Computed values

Calculations on a Ga atom (neighbours O at 1.93, 1.97 and 1.98 Å; nearest metal Ga at 2.84 Å; 1.6 Å from the defect) with the most spin in its sphere at an O vacancy (charge +1; the missing O was bonded to 3 Ga; nearest metals Ga at 1.6 Å, Ga at 2.8 Å, Ga at 2.9 Å, Ga at 3.2 Å and Ga at 3.3 Å) in a-Ga<sub>2</sub>O<sub>3</sub> with HSE06 on r2SCAN geometries (remark: a learned potential made the glass; this form is never the stable one in HSE06) yield a spin-up minus spin-down s-electron count in the atomic PAW sphere of 0.273 electrons, a p-orbital spin population in the atom's PAW sphere of 0.108 electrons and a d-projected spin population within the atomic PAW sphere of 0.003 electrons.
Calculations on an F atom (bonded to Si of the surface) of reacted GeF4 (split into F3GeHO (with OH from the slab, with no bond to the surface) and F (on Si)) on α-cristobalite SiO<sub>2</sub>(101) with 4.9 Q³ silanols/nm² (adsorbed at an areal density of 0.61/nm²) with HSE06 ΔSCF on r2SCAN+rVV10 geometries (remark: not checked against measurements; other products may be lower) yield a F 1s binding energy shift relative to F bonded to Ge in gas-phase GeF<sub>4</sub> of -1.34 eV.